DFT results

With DFT (PBEsol), we obtain for cubic MgPb₃S₄ (Pm3̄m) an E_f of -0.7 eV atom⁻¹. With DFT (PBE), we obtain for trigonal TaNbN₂ (P3̄m1) (remark: doubtful: it includes the strain energy of another functional's geometry) an E_f of -1.2 eV atom⁻¹. With DFT (PBEsol), we obtain for trigonal Sc₃Pt₂Au (P3̄m1) an E_f of -1.1 eV atom⁻¹. With DFT (PBEsol), we obtain for tetragonal NiCuAl (I4mm) an E_f of -0.4 eV atom⁻¹. Calculations on trigonal MgPbSnSe₃ (P3m1) with DFT-LDA (remark: doubtful: it includes the strain energy of another functional's geometry) yield an E_f of -0.7 eV atom⁻¹. With DFT-LDA, we obtain for tetragonal RbLiSe (P4/nmm) an E_f of -1.3 eV atom⁻¹. With r2SCAN meta-GGA, we obtain for monoclinic ZnTeO₄ (P2/c) an E_f of -1.3 eV atom⁻¹. Calculations on ZrTaCu2 (P-6m2) with r2SCAN+SOC yield an E_f of 0.3 eV atom⁻¹. With DFT (PBEsol), we obtain for C15 LaPt2 (Fd-3m) an E_f of -1.1 eV atom⁻¹. Calculations on hexagonal AuAg₂In (P6̄m2) with DFT (PBEsol) yield an E_f of 0.0 eV atom⁻¹. With DFT-LDA, we obtain for chalcopyrite CuGaTe2 (I-42d) an E_f of -0.3 eV atom⁻¹. Experiment gives it a formation enthalpy of -168.2 kJ/mol. Calculations on cubic NbTaMo₂ (Fm3̄m) with PET-MAD-S 1.6 (machine-learned potential) yield an E_f of -0.2 eV atom⁻¹.